Simulation summary

crystal & space group & system & functional & remark & result \\
\hline
a-HfO2 with an OH site density of 6.7 sites/nm² & - & tricarbonyl(trimethylenemethane)ruthenium adsorbed on a full inhibitor layer of 3-hexyne (bound by hexyne + H* → C6H11*; 2.5 per nm²), 1.19 nm² surface unit cell & optB88-vdW//r²SCAN+rVV10 & not checked against measurements; one patch of a glass that a learned potential made & non-dissociative adsorption energy (negative if bound) -0.79 eV \\
P21/c Hf0.5Zr0.5O2 with 3.12% of the cations replaced by Ba, charge-balanced by O vacancies at 1.56% site concentration & - & lattice-matched to the polar phase's (001) plane under -1% biaxial strain, own minimum-energy orientation, cation disorder from a single Zr16Hf15BaO63 SQS & r²SCAN+rVV10 & - & density 8.001 g/cm³; effective polar phonon frequency ω_eff 350 1/cm \\
(bis(trimethylsilyl)amido)diethylindium adsorbed on bare Cu(111) & - & adsorbed as the whole molecule, 0.67 per square nanometre & vdW-DF2 & the same calculation in r2SCAN+rVV10 missed its lab check & adsorption energy (negative if bound) -0.76 eV \\
GaN & - & substitutional As on the N site paired with the Ga vacancy, N↑ − N↓ equivalent to 1 μB at q = 0 and 0 μB at q = -1 & DFT (r2SCAN) & the same atoms are lower as another defect; it has rearranged away from the named sites; one charge is never the lowest (negative U); this method missed its lab check & trap level Et − Ev (0/−) 2.19 eV; trap depth Ec − Et (0/−) 0.17 eV \\
amorphous InGaZnO4 with a low mass density of 4.75 g cm⁻³ & - & Zn atom (bonded to 4 O at 1.95 to 2.02 Å), sample 6, generated by quenching, no defect introduced & HSE06 on r²SCAN geometries & such values missed their lab check; a learned potential made the glass & ⁶⁷Zn quadrupolar coupling constant C_Q -12.0 MHz \\
one Pb atom on a free-standing graphene membrane with an O-substituted one-ring nanopore (6 C atoms missing, 6 rim atoms replaced by O) & - & - & r²SCAN+rVV10 & not checked against measurements; the atom falls into the opening, which then holds it; a hop in from further out wasn't calculated; leaving the opening costs more & out-of-plane migration barrier through the layer from the landing site 0.00 eV \\
Ag & Fm-3m & Mn on Ag's site at the intrinsic stacking fault on (111) & DFT (r2SCAN) & - & μ(Mn) at the nearest site to the fault plane 4.39 μ_B; μ(Mn) far from the fault 4.38 μ_B \\
gaseous ZrCl2(OtBu) & - & name: (tert-butoxo)dichlorozirconium & binary-encounter-Bethe (BEB) theory on Hartree-Fock orbitals with an ωB97M-V threshold & not checked against measurements; Hartree-Fock's electronic state may differ from DFT's & total electron-impact ionization cross section at 8 eV 0.118 Å²; total electron-impact ionization cross section at 10 eV 0.417 Å²; total electron-impact ionization cross section at 12 eV 0.672 Å²; total electron-impact ionization cross section at 15 eV 2.54 Å²; total electron-impact ionization cross section at 20 eV 7.41 Å²; total electron-impact ionization cross section at 30 eV 14.3 Å² \\
bare TiN(100) slab & - & reaction [C6H5N]H* + Hf(NMe2)4 → [C6H5N]Hf(NMe2)3* + HNMe2 (Hf(NMe2)4 = tetrakis(dimethylamido)hafnium) at a full inhibitor layer of aniline (bound by aniline → C6H6N* + ½ H2; 4.5 per nm²), less one molecule per cell,, 10 Pa gas pressure, 1.78 nm² cell & transition-state theory on optB88-vdW//r²SCAN+rVV10 & not checked against measurements; with estimated vibrations & Arrhenius activation energy for desorption of the gaseous product at 250 °C 0.67 eV; log10(k_des/s⁻¹) of the gaseous product at 250 °C 12.4 \\
hexagonal Ta3AlC2 & P6_3/mmc & - & RPBE + Boltzmann transport & the same calculation in r2SCAN missed its lab check & phonon-limited electron mean free path at 295 K along the a axis, calculated as ρλ divided by the phonon-limited resistivity 27.6 nm; λc at 295 K, electron mean free path from (ρλ)_c/ρph,c 24.4 nm; electron mean free path along [100], weighted by contribution to the current, at 295 K 29.3 nm; current-weighted electron mean free path along the c axis at 295 K 26.2 nm \\
NF3 on dehydrated amorphous SiO2 with strained, exposed Si and 1.4 free OH/nm² & - & coverage 0.69 per nm², reacted: split into NOF (with O from the surface, unbound) and 2 × F (on Si), 2 F-N bonds opened & RPBE-D3//r²SCAN+rVV10 & the same calculation in r2SCAN+rVV10 missed its lab check; one small patch, and a learned potential made the glass; the surface is metastable, as it has a lower form; other products may be lower & reactive adsorption energy relative to the gas-phase molecule (negative = exothermic) -5.16 eV \\
amorphous Si3N4 with 4.3 NH2 and 4.3 NH per nm² & - & reaction C3H7Cl2Si* + H2O → C3H8Cl2OSi + H* at a full inhibitor layer of trichloro(propyl)silane (bound by Si(nPr)Cl3 + H* → SiC3H7Cl2* + HCl; 2.6 per nm²), 1.16 nm² cell & rev-vdW-DF2//r²SCAN+rVV10 & r2SCAN+rVV10 missed its lab check on layers' densities and losses; its edge-sharing tetrahedra may be unusually reactive; one patch of a glass that a learned potential made; the slab has a lower form & reaction energy with the products still adsorbed, referenced to the separated reactants -0.59 eV; energy of the separated products relative to the separated reactants 0.13 eV; byproduct desorption energy, E_des 0.72 eV \\
SiH* → H* + Si* on Co/Si-terminated CoSi(100) & - & - & harmonic transition-state theory on optB88-vdW//rev-vdW-DF2 & the same calculation in rev-vdW-DF2 missed its lab check on barriers & log10(kf/s⁻¹) at 200 °C 12.7; log10(kf/s⁻¹) at 300 °C 12.8; log10(kf/s⁻¹) at 400 °C 12.8; log10 of the backward rate constant in site⁻¹ s⁻¹ at 300 °C and unit coverages 12.8 \\
silicon dangling bond backed by one germanium, one oxygen and one silicon atom near the interface of HfO2/SiO2 on Si0.75Ge0.25(001) strained to the silicon lattice & - & d = 0.6 Å into Si0.75Ge0.25, measured from interface 1 (SiO2 on the upper (001) face of Si0.75Ge0.25) & HISS & one site in one model; shallow levels aren't counted & charge state with minimum formation energy at the Si0.75Ge0.25 VBM 1 e; thermodynamically stable charge state at EF = E_CBM in Si0.75Ge0.25 0.00 e \\
layered hexagonal AlN alloyed with Lu (33.3% of the cation sublattice), flat layers imposed & - & lattice-matched in plane to wurtzite (0001), biaxially strained by +3%, one SQS supercell (Al32Lu16N48) & DFT (LDA) & not checked against measurements & unit-cell parameter a 3.389 Å; lattice constant c 4.466 Å \\
MoCl5 adsorbate on a clean TiO2(101) substrate (anatase phase) & - & adsorbed as the whole molecule, 0.86 per square nanometre & rev-vdW-DF2//r²SCAN+rVV10 & not checked against measurements & adsorption energy (negative if bound) -1.67 eV \\
organosilicate glass (SiCOH) with one methyl group to three Si (modelled as Si30C10O55H30) & - & reaction Si-O + HF → Si-F + H-O of one molecule with one Si-O bond, at one 1.61 Å bond picked as typical, with the attacked Si bonded to 4 O, and the leaving O to 2 Si at an angle of 132° to the bond, with the molecule beside it, before it reacts & r²SCAN+rVV10 & the glass is a bond-switching model & Bader charge on the attacked Si atom 3.27 e; net Bader charge on the departing O -1.63 e; QTAIM charge of the molecule's F atom -0.79 e; AIM charge on the hydrogen atom being transferred 0.75 e \\
the gas-phase dissociative ionization e⁻ + PGMEA → CH3OCH2C(CH3)OC(O)CH3⁺ + H + 2 e⁻ & - & parent molecule: 1-methoxy-2-propyl acetate & PBE0-D3(BJ)//ωB97X-D3(BJ) & - & thermochemical threshold Eth(0 K) 10.24 eV \\
hexagonal WC & P-6m2 & vacancy-assisted Mo migration, on the W sublattice, in a pair with one W vacancy & HSE06 on r²SCAN geometries & not checked against measurements; a hybrid on so coarse a k-mesh is unreliable in a metal; activation energies built on it missed their lab check & migration barrier within the (001) plane 4.20 eV \\
aqueous [YCl(OH)(H2O)6]⁺ & - & dodecahedral, singlet & ωB97M-V/SMD//B3LYP-D4 with no outer waters & - & energy of the highest occupied molecular orbital -10.089 eV; lowest virtual orbital energy εL (possibly a diffuse state) 0.391 eV; gas-to-solution transfer energy (continuum solvent model) -377.5 kJ mol⁻¹; μ about the COM 4.25 D \\
gas-phase dissociative ionization e⁻ + ScCl3(SMe2) → ScCl3 + Me2S⁺ + 2 e⁻ & - & - & PBE0-D3(BJ)//ωB97X-D3(BJ) & not checked against measurements & thermochemical threshold Eth(0 K) 9.82 eV \\
non-crystalline In–Ga–Zn oxide with [In]:[Ga]:[Zn] = 5:1:6 & - & Zn atom (bonded to 4 O; 3.38 Å from the defect) at an O vacancy holding one H (charge +1; as H on metal; the missing O was bonded to 1 In and 3 Zn; nearest metals Zn at 1.8 Å, In at 2.1 Å, Zn at 2.4 Å, Zn at 2.4 Å and In at 3.6 Å) & HSE06 on r²SCAN geometries & such values missed their lab check; a learned potential made the glass & ⁶⁷Zn quadrupolar coupling constant C_Q 13.3 MHz \\
NiSi2 & Fm-3m & Co on Ni's site & RPBE & not checked against measurements & V_rel -3.5 Å^3; formation energy sensitivity to equibiaxial tensile strain in the (001) plane, ∂E_form/∂ε 17 meV/%; strain derivative of the defect formation energy under uniaxial tension along [100] 5 meV/% \\
Si & - & vacancy paired with an interstitial H atom, charge +1, C3v symmetry, local vibrational mode: the 2nd highest of 2, a bend or wag of H across its bond to Si, 2-fold degenerate & DFT (r2SCAN) & - & fraction of the mode's kinetic energy localized on the defect's H atom 0.80; fraction of the mode's kinetic energy on a Si atom 1.48 Å from the defect's H atom 0.09 \\